Computed values

| Formula | System | Functional | Remark | Result |
|---|---|---|---|---|
| ZrO2(-111) (monoclinic, clean surface) | Cl atom (in ClMoO2; bonded to Mo) of the adsorbed product of the step MoO2Cl2 → MoO2Cl* + Cl*, adsorbate coverage of 0.75 per nm² | PBEsol ΔSCF on r²SCAN+rVV10 geometries | its lab check passed, but had no case like this; the product may have lower forms | core-level Cl 2p3/2 binding energy (from the vacuum level of the adsorbate-free surface, calibrated to one measured line) 204.67 eV |
| pristine (0001) facet of α-phase Al2O3 | Cl atom (bonded to Zr) of intact adsorbed ZrCl4, adsorbate coverage of 0.73 per nm² | PBEsol ΔSCF on r²SCAN+rVV10 geometries | its lab check passed, but had no case like this | core-level Cl 2p3/2 binding energy (from the vacuum level of the adsorbate-free surface, calibrated to one measured line) 203.36 eV |
| pristine Ir(111) | Cl atom (in Cl3Si; bonded to Si; one of 2 alike) of reacted SiCl4 (split into Cl3Si (on Ir) and Cl (on Ir)), adsorbate coverage of 0.98 per nm² | RPBE ΔSCF on r²SCAN+rVV10 geometries | its lab check passed, but had no case like this; other products may be lower | core-level Cl 2p3/2 binding energy (from the Fermi level, calibrated to one measured line) 198.90 eV |
| F-terminated monoclinic HfO2(001) (7.6 bridging F/nm²) | Cl atom (bonded to Hf, and to Hf of the surface; one of 2 alike) of intact adsorbed HfCl4, adsorbate coverage of 0.95 per nm² | HSE06 ΔSCF on r²SCAN+rVV10 geometries | its lab check passed, but had no case like this; one of several forms of this termination; the surface is metastable, as it has a lower form | core-level Cl 2p3/2 binding energy (from the vacuum level of the adsorbate-free surface, calibrated to one measured line) 204.80 eV |
| pristine RuAl(110) | Cl atom (bonded to Mo, and to 2 Ru of the surface; one of 2 alike) of intact adsorbed MoOCl4, adsorbate coverage of 1.00 per nm² | RPBE ΔSCF on r²SCAN+rVV10 geometries | its lab check passed, but had no case like this; at best metastable, as a reacted form is lower | core-level Cl 2p3/2 binding energy (from the Fermi level, calibrated to one measured line) 198.91 eV |
| pristine NiAl(110) | Cl atom (bonded to Al and 2 Ni of the surface) of reacted MoOCl4 (split into Cl3MoO (on Al and Ni) and Cl (on Al and Ni)), adsorbate coverage of 1.08 per nm² | r²SCAN ΔSCF on r²SCAN+rVV10 geometries | its lab check passed, but had no case like this; other products may be lower | core-level Cl 2p3/2 binding energy (from the Fermi level, calibrated to one measured line) 198.92 eV |
| Si(100)-(2×1), with one F on each dimer atom | Cl atom (bonded to Si of the surface) of reacted HfCl4 (split into Cl3FHf (with F from the slab, on F) and Cl (on Si)), coverage 0.85 per nm² | PBEsol ΔSCF on r²SCAN+rVV10 geometries | its lab check passed, but had no case like this; other products may be lower | core-level Cl 2p3/2 binding energy (from the vacuum level of the adsorbate-free surface, calibrated to one measured line) 204.98 eV |
| bare amorphous InGaZnO4 substrate | Cl atom (bonded to Hf, and to Ga of the surface) of intact adsorbed HfCl4, adsorbate coverage of 0.86 per nm² | HSE06 ΔSCF on r²SCAN+rVV10 geometries | its lab check passed, but had no case like this; one small patch, and a learned potential made the glass | core-level Cl 2p3/2 binding energy (from the vacuum level of the adsorbate-free surface, calibrated to one measured line) 204.79 eV |